EuRh3B2H2 (Cmmm) / DFT (r2SCAN) / volume 11 Å³/atom
Fe3Cl8 (C2) / DFT (r2SCAN) / largest atomic moment 3.70 μB / magnetisation 0.26 T